SOGGA predicts that C1 N2 V2 Zr1 (Imm2) has an electronic density of states near the Fermi level (within about 0.2 eV) of 0.574 states/eV per atom.

optPBE-vdW gives Pb2Si3 (C2/m) an electronic density of states near the Fermi level (within about 0.2 eV) of 0.084 states/eV per atom.

r2SCAN predicts that Ag1 Co2 Mn1 N1 (P4/mmm) has an electronic density of states near the Fermi level (within about 0.2 eV) of 0.539 states/eV per atom, an electron spin polarization in an energy window around EF of -63.47 % and a maximum atom-resolved spin moment of 3.392 μ_B.

OFR2 predicts that Cu1 In1 Pt1 Ti1 (F-43m) (same cell size and shape as TiNiCuIn) has an electronic density of states near the Fermi level (within about 0.2 eV) of 0.382 states/eV per atom and an average Fermi velocity of 3.021 10⁵ m/s.

rev-vdW-DF2 gives C2 Nb4 Si1 Zn1 (P-6m2) an electronic density of states near the Fermi level (within about 0.2 eV) of 0.436 states/eV per atom.

SOGGA predicts that C4 Mo1 Ta1 V2 (Pmm2) has an electronic density of states near the Fermi level (within about 0.2 eV) of 0.471 states/eV per atom.

LDA predicts that Ca3Zn2Ga (P4/mmm) (-0.5% biaxial strain in the (100) plane) has an electronic density of states near the Fermi level (within about 0.2 eV) of 0.543 states/eV per atom.

PBEsol predicts that Al1 Cu1 Ga1 Ti1 (Pmmm) has an electronic density of states near the Fermi level (within about 0.2 eV) of 0.432 states/eV per atom, an average Fermi velocity of 4.714 10⁵ m/s, a VRH shear modulus G of 79.48 GPa, a Hill-averaged Young's modulus of 198.1 GPa, a Drude plasma energy ħω_p averaged over directions of 4.599 eV and a direction-averaged resistivity scaling figure of merit (ρ0λ) of 13.30 10⁻¹⁶ Ω m².

PBEsol predicts that HfTi2Li3 (P4/mmm) has an electronic density of states near the Fermi level (within about 0.2 eV) of 1.194 states/eV per atom, an electron spin polarization in an energy window around EF of -9.01 % and a maximum atom-resolved spin moment of 0.323 μ_B.

HISS gives Co2 Ge2 Zn1 (P-3m1) an electronic density of states near the Fermi level (within about 0.2 eV) of 0.354 states/eV per atom.

SCAN predicts that Ir5 Sr1 (P6/mmm) has an electronic density of states near the Fermi level (within about 0.2 eV) of 1.252 states/eV per atom.

HSE06 predicts that Cu3 Li5 (P4/mmm) has an electronic density of states near the Fermi level (within about 0.2 eV) of 0.292 states/eV per atom.

PBEsol gives Co1 Cr1 Si1 Ti1 (F-43m) (same cell size and shape as CrMnCoSi) an electronic density of states near the Fermi level (within about 0.2 eV) of 0.979 states/eV per atom, an average Fermi velocity of 1.494 10⁵ m/s, an electron spin polarization in an energy window around EF of -82.52 % and a maximum atom-resolved spin moment of 0.709 μ_B.

WC gives Sn1 Ta1 (P213) an electronic density of states near the Fermi level (within about 0.2 eV) of 0.377 states/eV per atom.

revTPSS predicts that Hg4SSe2Te (P4/mmm) (on the lattice of Pb4SSe2Te) has an electronic density of states near the Fermi level (within about 0.2 eV) of 0.717 states/eV per atom.

LDA predicts that Pt1 Ru5 (P-62m) has an electronic density of states near the Fermi level (within about 0.2 eV) of 0.843 states/eV per atom.